Calculated properties

Q: What does HSE06 give for a defect pair of calcium substituting for yttrium and hafnium substituting for yttrium in cubic O3Y2 (Ia-3) (charge -1, spin 1/2, on the Y site with 6 O at a mean 2.28 Å and the Y site with 6 O at a mean 2.28 Å, about C1 symmetry, nucleus: Y with 6 O at 2.24 to 2.39 Å, 3.8 Å from the atom with the most spin)?
A: The net spin on the atom (in its Voronoi cell) is 0.128 electrons, the net s spin on the atom (in its PAW sphere) is 0.005 electrons, the net p spin on the atom (in its PAW sphere) is 0.019 electrons, the net d spin on the atom (in its PAW sphere) is 0.059 electrons and the net f spin on the atom (in its PAW sphere) is 0.004 electrons.

Q: What does RPBE at r²SCAN's lattice give for a defect pair of gallium substituting for silicon and magnesium substituting for silicon in 4H-CSi (P6_3mc) (4H polytype, charge -1, Cs symmetry, local vibrational mode: the highest of 3, mostly of atoms other than the defect's Mg, in a phonon gap) (remark: its lab check passed, but had no case like this; the ground state's spin is unsure)?
A: The harmonic wavenumber is 688 cm-1.